Q: What does r²SCAN give for NdHfAl2 (P63/mmc)?
A: The formation energy is -0.42 eV atom⁻¹.

Q: What does r²SCAN give for monoclinic TlAsO3 (P21)?
A: The bulk modulus B0 is 17 GPa.

Task: estimate the r²SCAN result for hexagonal Co4Fe3Lu2B3 (P6/mmm).
Answer: bulk modulus B0 189 GPa

Q: What does r²SCAN give for orthorhombic Al2MoNbTi4 (Amm2)?
A: The cell volume per atom is 16.3 A^3/atom.

Task: estimate the r²SCAN+rVV10 result for monoclinic BiGaO5C (P21/c).
Answer: mass density 6.87 g/cm3, ΔE vs. competing phases 3 meV atom⁻¹ and E_coh per atom 5.12 eV atom⁻¹

Q: What does r²SCAN give for FeCo2Zn (Fm-3m)?
A: The bulk modulus B0 is 180 GPa.

Task: estimate the r²SCAN result for PdSi6 (P21/m).
Answer: cell volume per atom 18.6 A^3/atom

Task: estimate the r²SCAN+U result for Ni2Fe3GaO8 (R3m).
Answer: bulk modulus B0 191 GPa

Q: What does r²SCAN+DMFT at 600 K with a fixed double counting give for orthorhombic Ni10MnV4 (Immm) (double counting: fixed, bands: r2scan, kelvin: 600)?
A: The percentage of magnetic-ion-derived states at the poorer edge of the DMFT gap Eg, reported as 0 if Eg is zero or set by a wide band is 0.00 %.

Q: What does HSE06 give for rhombohedral W4Ti3C5 (R-3m)?
A: The K_HSE06 is 324 GPa, the shear modulus calculated with the HSE06 hybrid functional is 163 GPa and the modulus of elasticity (HSE06) is 419 GPa.

Q: What does r²SCAN+rVV10 give for CuTiS2 (R3m) (no spin)?
A: The cell volume per atom is 16.2 A^3/atom.

Task: estimate the r²SCAN result for cubic Mn3HfN (Pm-3m).
Answer: bulk modulus B0 147 GPa

Q: What does HSE06 give for tetragonal CsClO4 (caesium perchlorate) (P4/ncc)?
A: The calculated energy band gap is 7.78 eV.

Task: estimate the HSE06 result for tetragonal Ga2ZnGeAs4 (I-42m).
Answer: calculated smallest direct band-gap energy Eg,dir 1.18 eV

Task: estimate the r²SCAN result for the (100) surface of HfFeNi4 (F-43m).
Answer: workfunction 4.56 eV

Task: estimate the r²SCAN result for trigonal AuCu4Pd5Ni2 (P-3m1) (remark: the magnetic order is undecided).
Answer: magnetization M 0.23 Bohr magnetons per atom